TaWS4 (P-6m2) / rev-vdW-DF2 / density of states within about 0.4 eV of the Fermi level: 0.349 states/eV per atom
hexagonal calcium platinum arsenide CaPtAs (P$\bar{6}$m2) / DFT (r2SCAN) / density of states within about 0.4 eV of the Fermi level: 0.416 states/eV per atom
orthorhombic W$_{3}$MoGeSi$_{7}$ (Imm2), Nb$_\text{W}$ defect (next to 1 Ge and 9 Si), substitution level 1/9 / optB88-vdW / density of states within about 0.4 eV of the Fermi level: 0.190 states/eV per atom
γ-molybdenum monocarbide (P$\bar{6}$m2), Sb$_\text{Mo}$ defect, substitution level 1/18 / DFT-PBEsol / density of states within about 0.4 eV of the Fermi level: 0.279 states/eV per atom
ZrIrCo4 (F-43m) / hybrid DFT (HSE06) / density of states within about 0.4 eV of the Fermi level: 0.636 states/eV per atom / spin polarisation near the Fermi level: -36.77 % / largest spin moment on one atom: 2.179 μB
tetragonal strontium manganese rhenium silicide Sr$_{2}$MnReSi$_{2}$ (P$\bar{4}$m2) / r²SCAN+rVV10 / density of states within about 0.4 eV of the Fermi level: 0.608 states/eV per atom / spin polarisation near the Fermi level: -2.15 % / largest spin moment on one atom: 3.293 μB
MgTiCu4In2 (P4/mmm), Sc substituting for Ti, 1 in 4 / hybrid DFT (HSE06) / density of states within about 0.4 eV of the Fermi level: 0.270 states/eV per atom
tetragonal W$_{2}$Ag$_{2}$CuAl$_{3}$ intermetallic (P4mm) / DFT (r2SCAN) / density of states within about 0.4 eV of the Fermi level: 0.546 states/eV per atom
YScPt4Al2 (P-6m2), Sn substituting for Al, 1 in 8 / DFT (r2SCAN) / density of states within about 0.4 eV of the Fermi level: 0.478 states/eV per atom
tetragonal strontium magnesium indium germanide Sr$_{2}$Mg$_{4}$InGe$_{3}$ (P$\bar{4}$m2) / r²SCAN+D3(BJ) / density of states within about 0.4 eV of the Fermi level: 0.231 states/eV per atom
tetragonal MgSc$_{2}$Co intermetallic (P4/mmm), Hf$_\text{Sc}$ defect, substitution level 1/16 / DFT-PBEsol / density of states within about 0.4 eV of the Fermi level: 0.792 states/eV per atom / spin polarisation near the Fermi level: -1.09 % / net spin moment of the cell: 4.257 μB / largest spin moment on one atom: 0.631 μB
orthorhombic La$_{2}$Pt$_{5}$Zn$_{5}$ intermetallic (Pmmm), neutral V$_\text{La}$ defect (next to 10 Pt and 8 Zn), 24-atom supercell / hybrid DFT (HSE06) / density of states within about 0.4 eV of the Fermi level: 0.335 states/eV per atom
epsilon-titanium monoxide / GFN1-xTB (tight binding) (remark: doubtful: the average over energy may be far from the value at the Fermi level itself, and can even change the other way) / density of states within about 0.4 eV of the Fermi level: 1.485 states/eV per atom
rhombohedral Sc$_{4}$AgZn$_{2}$In intermetallic (R$\bar{3}$m) / MS0 / density of states within about 0.4 eV of the Fermi level: 0.706 states/eV per atom
monoclinic Sr$_{2}$ZnAl$_{3}$ intermetallic (Cm), La$_\text{Sr}$ defect (site 2 of 2), substitution level 1/8 / DFT-PBEsol / density of states within about 0.4 eV of the Fermi level: 0.414 states/eV per atom
tetragonal ZrNbRu$_{2}$ intermetallic (P4/mmm), neutral Nb$_\text{Zr}$ defect, 32-atom supercell / r²SCAN+SOC / density of states within about 0.4 eV of the Fermi level: 0.796 states/eV per atom
Ti3AlC2 (P63/mmc), Li substituting for Al, 1 in 8 / hybrid DFT (HSE06) / density of states within about 0.4 eV of the Fermi level: 0.284 states/eV per atom
trigonal TiPt$_{2}$Se$_{3}$Te$_{3}$ (P3m1), P$_\text{Te}$ defect (site 1 of 3), substitution level 1/12 / BEEF-vdW / density of states within about 0.4 eV of the Fermi level: 0.473 states/eV per atom / spin polarisation near the Fermi level: 27.77 % / net spin moment of the cell: 1.426 μB / largest spin moment on one atom: 0.386 μB
cubic Nb$_{3}$Ir intermetallic (Pm$\bar{3}$n), Zr$_\text{Ir}$ defect, substitution level 1/8 / HSEsol / density of states within about 0.4 eV of the Fermi level: 0.550 states/eV per atom
rhombohedral magnesium titanium sulfide MgTi$_{4}$S$_{8}$ (R$\bar{3}$m), Cl$_\text{S}$ defect (3-fold site), substitution level 1/32 / hybrid DFT (HSE06) / density of states within about 0.4 eV of the Fermi level: 0.314 states/eV per atom
gamma-titanium aluminide, substitutional vanadium on the Ti site, substitution level 1/16 / r²SCAN+rVV10 / density of states within about 0.4 eV of the Fermi level: 0.781 states/eV per atom
cubic ruthenium cobalt gallium silicide RuCoGaSi (F$\bar{4}$3m), neutral V$_\text{Co}$ defect, 32-atom supercell / HISS / density of states within about 0.4 eV of the Fermi level: 0.183 states/eV per atom
monoclinic BaIrPtS$_{2}$O$_{4}$ (C2) / DFT (r2SCAN) / density of states within about 0.4 eV of the Fermi level: 0.349 states/eV per atom / spin polarisation near the Fermi level: -27.19 % / largest spin moment on one atom: 1.219 μB
orthorhombic MnSn$_{2}$SbO$_{8}$ (Cmmm), Bi$_\text{Sn}$ defect, substitution level 1/4 / DFT (r2SCAN) / density of states within about 0.4 eV of the Fermi level: 0.096 states/eV per atom / spin polarisation near the Fermi level: 59.95 % / net spin moment of the cell: 7.002 μB / largest spin moment on one atom: 3.420 μB
β-MoGe2 (I4/mmm), V substituting for Mo, 1 in 9 / HISS / density of states within about 0.4 eV of the Fermi level: 0.184 states/eV per atom
Ti3Pd (Pm-3n) / HSEsol / density of states within about 0.4 eV of the Fermi level: 0.853 states/eV per atom
WC-type MoN (P-6m2) / DFT-PBEsol / density of states within about 0.4 eV of the Fermi level: 0.549 states/eV per atom
orthorhombic CaFe$_{2}$Al$_{3}$ intermetallic (Cmcm) / DFT-PBEsol / density of states within about 0.4 eV of the Fermi level: 0.656 states/eV per atom / spin polarisation near the Fermi level: -17.80 % / largest spin moment on one atom: 1.347 μB
NiAl2O4 (I41/amd), Be substituting for Al, 1 in 8 / DFT-PBEsol / density of states within about 0.4 eV of the Fermi level: 0.366 states/eV per atom / spin polarisation near the Fermi level: -99.60 % / net spin moment of the cell: 9 μB / largest spin moment on one atom: 1.623 μB
monoclinic AlIn$_{2}$N$_{2}$Sb (Cm) / BEEF-vdW / density of states within about 0.4 eV of the Fermi level: 0.171 states/eV per atom
rhombohedral TaNb$_{3}$W$_{3}$Mo intermetallic (R3m), neutral Nb$_\text{W}$ defect (next to 1 Mo, 4 Nb, 3 Ta and 6 W), 32-atom supercell / DFT-PBEsol / density of states within about 0.4 eV of the Fermi level: 0.740 states/eV per atom
orthorhombic hafnium tantalum tungsten silicide HfTa$_{2}$WSi$_{2}$ (Fmm2), Ge$_\text{Si}$ defect, substitution level 1/12 / r²SCAN+SOC / density of states within about 0.4 eV of the Fermi level: 0.525 states/eV per atom